Q: What does MACE-MPA-0 (machine-learned potential) give for Ca<sub>2</sub>AuO<sub>2</sub>Br (space group R-3m)?
A: The E<sub>f</sub> is -2.17 eV per atom.

Task: estimate the PBEsol+D3(BJ) result for MgZn<sub>6</sub>Se<sub>7</sub> (space group R3m) (remark: doubtful: it includes the strain energy of another functional's geometry).
Answer: E<sub>f</sub> -0.59 eV per atom

Task: estimate the WC result for Sn<sub>3</sub>PO<sub>4</sub>F<sub>3</sub> (space group R3).
Answer: E<sub>f</sub> -2.04 eV per atom

Q: What does LDA give for GePtO4 (space group I41md) (remark: doubtful: it includes the strain energy of another functional's geometry)?
A: The E<sub>f</sub> is -1.49 eV per atom.